Calculated properties

Within HSE06 on r²SCAN geometries, an O atom (bonded to 3 In; to 4 In without the defect; 3.11 Å from the defect) at an O vacancy (charge 0; the missing O was bonded to 3 In and 1 Ga; nearest metals Ga at 1.7 Å, In at 1.9 Å, In at 2.4 Å, In at 2.9 Å and In at 3.5 Å) in amorphous In-Ga-Zn-O (In:Ga:Zn = 10:1:1) (remark: such values missed their lab check; a learned potential made the glass) is found to have a ¹⁷O quadrupolar coupling constant C_Q of 3.52 MHz.
Within HSE06 on r²SCAN geometries, an O atom (bonded to 1 Ga and 2 Zn; 1.95 Å from the defect) at interstitial H (charge +1; as a hydroxyl; nearest metals Zn at 2.4 Å, Zn at 2.5 Å, Ga at 2.6 Å, Zn at 2.7 Å and Ga at 3.0 Å) in amorphous GaZnO_x (Ga/Zn = 2/1) (remark: such values missed their lab check; a learned potential made the glass; includes a lasting rearrangement of the glass) is found to have a ¹⁷O quadrupolar coupling constant C_Q of 4.04 MHz.
An O atom (bonded to 2 Ga and 1 Zn; 2.46 Å from the defect) at interstitial H (charge -1; as H on metal; nearest metals Zn at 1.6 Å, Ga at 1.8 Å, Zn at 2.4 Å, Ga at 3.0 Å and Zn at 3.1 Å) in amorphous GaZnO_x (Ga/Zn = 1/1) was studied in HSE06 on r²SCAN geometries (remark: such values missed their lab check; a learned potential made the glass; usually not the lowest form at this charge), where its ¹⁷O quadrupolar coupling constant C_Q equals 5.36 MHz.
An O atom (bonded to 2 In and 1 Ga; to 3 In without the defect; 2.40 Å from the defect) at interstitial H (charge -1; as H on metal; nearest metals In at 1.8 Å, In at 2.0 Å, Ga at 2.7 Å, In at 3.5 Å and In at 3.6 Å) in amorphous In-Ga oxide (In:Ga = 2:1) was studied in HSE06 on r²SCAN geometries (remark: such values missed their lab check; a learned potential made the glass; usually not the lowest form at this charge; includes a lasting rearrangement of the glass), where its ¹⁷O quadrupolar coupling constant C_Q equals 6.15 MHz.
Within r²SCAN, an O atom (neighbours Ga at 1.85 Å (which has 4 O), Ga at 1.90 Å (4 O), Zn at 1.92 Å (4 O); 2.28 Å from the defect) at an O vacancy (charge 0; the missing O was bonded to 1 In, 1 Ga and 2 Zn; nearest metals In at 1.5 Å, Zn at 1.8 Å, Ga at 2.0 Å, Zn at 2.5 Å and Ga at 3.6 Å) in amorphous In-Ga-Zn-O (In:Ga:Zn = 1:3:2) (remark: such values missed their lab check; a learned potential made the glass) is found to have a ¹⁷O quadrupolar coupling constant C_Q of 5.18 MHz and a η (EFG) of 0.59.
An O atom (bonded to 2 In and 1 Ga; 3.70 Å from the defect) at an O vacancy holding one H (charge +1; as H on metal; the missing O was bonded to 1 In and 2 Ga; nearest metals Ga at 1.6 Å, In at 2.1 Å, Ga at 2.1 Å, In at 3.5 Å and Ga at 3.7 Å) in amorphous InGaO_x (In/Ga = 1/1) was studied in r²SCAN (remark: such values missed their lab check; a learned potential made the glass), where its ¹⁷O quadrupolar coupling constant C_Q equals 4.23 MHz and its η (EFG) equals 0.55.
Within LAK on r²SCAN geometries, an O atom (bonded to 3 Ga; 3.43 Å from the defect) at an O vacancy (charge +2; the missing O was bonded to 2 Ga and 1 Zn; nearest metals Ga at 2.1 Å, Ga at 2.5 Å, Zn at 2.6 Å, Ga at 2.9 Å and Ga at 3.3 Å) in amorphous Ga-Zn oxide (Ga:Zn = 5:1) (remark: such values missed their lab check; a learned potential made the glass; includes a lasting rearrangement of the glass) is found to have a ¹⁷O quadrupolar coupling constant C_Q of 5.15 MHz.
An O atom (bonded to 3 Ga at 1.86 to 1.88 Å) (the 2nd highest in coupling of 3 such) in amorphous In-Ga oxide (In:Ga = 1:5) (defect-free, quenched sample 4) was studied in r²SCAN (remark: such values missed their lab check; a learned potential made the glass), where its ¹⁷O quadrupolar coupling constant C_Q equals 6.21 MHz and its η (EFG) equals 0.21.
Within r²SCAN, an O atom (bonded to 1 In, 1 Ga and 1 Zn; 2.71 Å from the defect) at interstitial H (charge -1; as H on metal; nearest metals Ga at 1.6 Å, Zn at 1.9 Å, Zn at 3.1 Å, In at 3.2 Å and In at 3.3 Å) in amorphous In-Ga-Zn-O (In:Ga:Zn = 2:1:3) (remark: such values missed their lab check; a learned potential made the glass; usually not the lowest form at this charge; includes a lasting rearrangement of the glass) is found to have a ¹⁷O quadrupolar coupling constant C_Q of 3.15 MHz and a η (EFG) of 0.63.
An O atom (bonded to 3 In and 1 Ga; 2.66 Å from the defect) at an O vacancy with one H 4.2 Å away (charge -1; as H on metal; the missing O was bonded to 2 In and 2 Ga; the metals nearest to the vacant site are In at 1.6 Å, Zn at 1.8 Å, Ga at 1.9 Å, Ga at 3.1 Å and Ga at 3.6 Å) in amorphous In-Ga-Zn oxide (In:Ga:Zn = 2:3:1) was studied in HSE06 on r²SCAN geometries (remark: such values missed their lab check; a learned potential made the glass; it may ionize in a larger cell; metals trap two of the electrons, and in HSE06 such forms are almost never as stable as charge +1), where its ¹⁷O quadrupolar coupling constant C_Q equals -1.51 MHz.
Within r²SCAN, an O atom (bonded to 2 In and 2 Zn at 1.92 to 2.52 Å) in amorphous In-Ga-Zn oxide (In:Ga:Zn = 5:1:6) (defect-free, quenched sample 7) (remark: such values missed their lab check; a learned potential made the glass) is found to have a ¹⁷O quadrupolar coupling constant C_Q of 3.58 MHz and a η (EFG) of 0.32.
An O atom (bonded to 4 In; 2.76 Å from the defect) (the higher in coupling of 2 such) at an O vacancy (charge +2; the missing O was bonded to 4 In; nearest metals In at 2.3 Å, In at 2.4 Å, In at 2.5 Å, In at 2.8 Å and Zn at 3.4 Å) in amorphous In-Zn oxide (In:Zn = 2:1) was studied in r²SCAN (remark: such values missed their lab check; a learned potential made the glass), where its ¹⁷O quadrupolar coupling constant C_Q equals -1.62 MHz and its η (EFG) equals 0.55.
Within r²SCAN, an O atom (bonded to 3 In and 1 Zn; 3.99 Å from the defect) at interstitial H (charge -1; as a hydroxyl; nearest metals In at 2.4 Å, Ga at 2.5 Å, In at 2.5 Å, In at 2.6 Å and Zn at 2.7 Å) in amorphous In-Ga-Zn-O (In:Ga:Zn = 4:1:1) (remark: such values missed their lab check; a learned potential made the glass; it may ionize in a larger cell; metals trap two of the electrons, and in HSE06 such forms are almost never as stable as charge +1; includes a lasting rearrangement of the glass) is found to have a ¹⁷O quadrupolar coupling constant C_Q of 1.49 MHz and a η (EFG) of 0.57.
Within LAK on r²SCAN geometries, an O atom (bonded to 1 Ga and 3 Zn; 3.56 Å from the defect) at interstitial H (charge +1; as a hydroxyl; nearest metals Zn at 2.3 Å, Zn at 2.3 Å, Zn at 2.5 Å, Zn at 2.6 Å and Zn at 2.6 Å) in amorphous GaZnO_x (Ga/Zn = 1/5) (remark: such values missed their lab check; a learned potential made the glass; the sign means little, as η is near 1) is found to have a ¹⁷O quadrupolar coupling constant C_Q of -2.33 MHz.
An O atom (bonded to 1 In and 2 Ga; 3.05 Å from the defect) at an O vacancy (charge +2; the missing O was bonded to 1 In, 1 Ga and 1 Zn; nearest metals Zn at 2.2 Å, In at 2.4 Å, Ga at 2.7 Å, Ga at 3.2 Å and Ga at 3.8 Å) in amorphous In-Ga-Zn-O (In:Ga:Zn = 1:4:1) was studied in LAK on r²SCAN geometries (remark: such values missed their lab check; a learned potential made the glass), where its ¹⁷O quadrupolar coupling constant C_Q equals 4.56 MHz.
Within r²SCAN, an O atom (bonded to 2 Ga and 2 Zn; to 1 Ga and 2 Zn without the defect; 3.62 Å from the defect) at an O vacancy (charge +2; the missing O was bonded to 1 Ga and 3 Zn; nearest metals Zn at 2.0 Å, Zn at 2.1 Å, Zn at 2.1 Å, Ga at 2.5 Å and Zn at 3.2 Å) in amorphous In-Ga-Zn-O (In:Ga:Zn = 1:3:6) (remark: such values missed their lab check; a learned potential made the glass) is found to have a ¹⁷O quadrupolar coupling constant C_Q of -1.89 MHz and a η (EFG) of 0.72.